DFT results

Cs3LiU2S6 in C2/m / r2SCAN+rVV10 / nearest neighbours (U–S) 2.71 Å / nearest neighbours (Li–S) 2.83 Å / nearest neighbours (Cs–S) 3.41 Å